First-principles data

orthorhombic Ba1 Cu1 Se3 Y1 (Cmcm, no. 63) by r²SCAN+rVV10 -> field gradient Vzz (Ba) 1.65 ×10²¹ V/m², field gradient's asymmetry (Ba) 0.35, quadrupole coupling size (Ba) 9.44 MHz, highest NQR line (Ba) 4.81 MHz, field gradient Vzz (Y) 1.11 ×10²¹ V/m², field gradient's asymmetry (Y) 0.43